Computed values

When In on Si's site with added H near the interface of SiO2 on Si(001) (model 3) (3.4 Å into the Si from interface 1) is calculated with r²SCAN (remark: one site in one model; one charge is only metastable; the passivant doesn't stay bonded at the defect; its rebonding leaves an atom further out short of a bond; its depth differs with its charge; the same calculation in HSE06 missed its lab check), the thermodynamic transition level ε(0/-1) relative to the Si valence band maximum is 1.42 eV, the thermodynamic transition level ε(0/-2) relative to the Si valence band maximum is 1.14 eV and the thermodynamic transition level ε(-1/-2) relative to the Si valence band maximum is 0.87 eV.